LAK on r2SCAN geometries gives a Zn atom (bonded to 4 O; 3.25 Å from the defect) at interstitial H (charge -1; as H on metal; nearest metals Zn at 1.6 Å, In at 2.0 Å, Zn at 3.2 Å, Zn at 3.3 Å and In at 3.7 Å) in amorphous InGaZnO4 of low density (5.53 g/cm³) (remark: such values missed their lab check; a learned potential made the glass; usually not the lowest form at this charge) a QCC C_Q for Zn-67 of 22.9 MHz.